Simulation summary

| compound | system | theory | result |
|---|---|---|---|
| initially bare Si(111), with adatoms and rest atoms (2×2), then modified (added H: 2.6 per nm²) | recoil ejection of SiH from the surface, kick along the outward normal to the group SiH as a whole, which has 3 Si-Si bonds to the surface and whose Si lies 2.86 Å below the highest atom, 1.54 nm² cell at 0 K, one trajectory after a recoil of 8.937 eV | r²SCAN molecular dynamics | kinetic energy of the SiH along the normal (at 107.41 fs) 0.32 eV |
| 4H-SiC(0001) with one H on each top Si atom | recoil ejection of SiH from the surface, kick 25° from the outward normal at a random open azimuth to the group SiH as a whole, which has 3 Si-C bonds to the surface and whose Si lies 1.49 Å below the highest atom, 0.98 nm² cell at 0 K, one trajectory after a recoil of 14.91 eV | r²SCAN molecular dynamics | kinetic energy of the SiH along the normal (at 83.75 fs) 0.95 eV; kinetic energy of the SiH along the normal (at 103.76 fs) 0.87 eV |